| crystal | symmetry | system | functional | theoretical energy gap [eV] |
|---|---|---|---|---|
| rhombohedral Y$_2$ZnPt$_3$ | R$\bar{3}$m, No. 166 | in the unit cell of Y$_2$ZnNi$_3$ | HISS | 0.00 |